HSE06 run on NaFeSn2O6 (sodium iron tin oxide) (C2/c, #15), spins ferromagnetic finished: theoretical Eg = 3.40 eV
PBEsol run on CoCu intermetallic (Pmm2, #25), -0.75% biaxial strain in the (001) plane finished: distance from Cu to its farthest first-shell neighbor = 2.579 Å, lattice strain perpendicular to the (001) planes = 0.665 %